Calculated properties

With optB88-vdW, we obtain for monoclinic Fe-Ni compound FeNi$_4$ (C2/m) a magnetic moment per atom of 1.02 Bohr magnetons per atom. Experiment gives Ni0.8Fe0.2 (alloy, Fm-3m) a saturation moment per atom of 1 μB.
With PBEsol, we obtain for CuRu3 (Pm-3m) a magnetic moment per atom of 0.35 Bohr magnetons per atom.
Calculations on the (001) surface of HfVO4 (P21) (14.9 Å film) with r²SCAN yield a magnetic moment per atom of 0.17 Bohr magnetons per atom.
With r²SCAN, we obtain for orthorhombic Fe-Cu-Pt-Ni compound Fe$_2$Cu$_4$PtNi (Amm2) a magnetic moment per atom of 0.92 Bohr magnetons per atom.